DFT results

formula	symmetry	system	method	remark	result
L10 AuCu	-	Co_Cu defect, 1/16 substitution	mBEEF	doubtful	near-EF spin polarization -4.69 %
Y2RuFe3	P6_3/mmc	(10-10)-oriented surface, film thickness 4.4 Å	hybrid DFT (HSE06)	-	electron work function 2.7 eV
GaCrB2O6	R-3	Zn dopant on a B site, 1 of 8 replaced	LAK	-	net spin magnetic moment per cell 11 μB; largest single-site spin moment (m_max) 2.839 μB
PtSi	-	slab cut parallel to the (100) plane, t ≈ 8 Å, outermost Si atoms replaced with Ge	DFT-LDA	-	average DOS within approximately ±0.2 eV of the Fermi level 0.439 states/eV per atom